a-InGaZnO (In:Ga:Zn = 3:1:2), O atom (bonded to 1 In, 1 Ga and 1 Zn; to 2 In, 1 Ga and 1 Zn without the defect; 2.81 Å from the defect) at an O vacancy (charge 0; the missing O was bonded to 1 In, 2 Ga and 1 Zn; nearest metals In at 1.7 Å, Ga at 2.0 Å, Zn at 2.1 Å, Ga at 2.2 Å and In at 3.7 Å) by HSE06 on r2SCAN geometries (remark: such values missed their lab check; a learned potential made the glass; it may ionize in a larger cell) → quadrupole coupling C_Q of ¹⁷O 4.28 MHz
amorphous indium zinc oxide with an atomic In:Zn ratio of 1:1, hydroxyl's O at an O vacancy holding two H (charge +2) by r²SCAN (remark: such values missed their lab check; a learned potential made the glass; some sites aren't minima in HSE06) → size of the quadrupole coupling C_Q of ¹⁷O (mean over 4 sites) 5.03 MHz, size of the quadrupole coupling C_Q of ¹⁷O (lowest of 4 sites) 3.98 MHz, size of the quadrupole coupling C_Q of ¹⁷O (highest of 4 sites) 5.76 MHz, scatter (1σ) of the size of the quadrupole coupling C_Q of ¹⁷O (over 4 sites) 0.81 MHz
wurtzite AlN alloyed with Sr and Ti at 8.33% and 8.33% of the cation sites, respectively, stress-free, Al40Sr4Ti4N48 SQS supercell, one configuration by r2SCAN+rVV10 (remark: this method missed its lab check) → electromechanical coupling kt² 6.5 %
bare Mo(110), reaction MoO2(acac)2 → MoO(acac)2* + O* (MoO2(acac)2 = bis(acetylacetonato)dioxomolybdenum) at a full inhibitor layer of acetic acid (bound by AcOH → C2H3O* + O* + ½ H2; 3.9 per nm²), 1.54 nm² cell by r2SCAN+rVV10 (remark: not checked against measurements) → transition-state energy (relative to the separated reactants) -2.68 eV, activation barrier (from the adsorbed state) 0.54 eV, shift of the transition-state energy by the inhibitor (inhibited less uninhibited surface, each at its best site) 3.66 eV